Simulation summary

[LAK] interstitial oxygen in a stack of amorphous HfO2 sandwiched between TiN(001) electrodes with 5.2 more O atoms per nm², 1.8 Å from the electrode's outer plane at interface 2, 8.6×10¹³ per cm² (remark: one site in one model; the defect moves or rebonds away from this site): Bader electrons gained by the electrode from the defect = -0.94, Bader charge of the O atom = -1.24 e